ordered Sc2S0.5Se2.5 (No. 12), Br_Se center (site 1 of 3), 1 of 15 replaced by GGA-PBEsol (remark: doubtful: it relaxed to a cell whose proportions differ from the given one's by over 8%) → substitution energy -0.54 eV
W5RuPt4 (P4/mmm), (110) surface, 7.7 Å film by PET-OMAD-S (machine-learned potential) → surface energy 2.97 J/m2
Ga3Al2PAs4 (No. 1), Vac_As⁰ center (site 1 of 4), supercell size: 30 atoms by DFT-LDA (remark: doubtful) → total spin magnetic moment of the cell 0.136 μB, largest local spin magnetic moment μ_spin 0.036 μB
La6AlBi (No. 123) by DFT-LDA → electronic DOS in a window of about ±0.4 eV centered on the Fermi energy 1.132 states/eV per atom